DFT results

* Si2CGe (space group P3m1, no. 156), neutral silicon vacancy defect (next to 3 C), 32 atoms/cell: DFT-LDA (remark: doubtful) DOS within ~0.4 eV of EF 0.146 states/eV per atom
* HfSnSe4 (space group P2/m, no. 10): r2SCAN+D3(BJ) DOS within ~0.2 eV of EF 0.158 states/eV per atom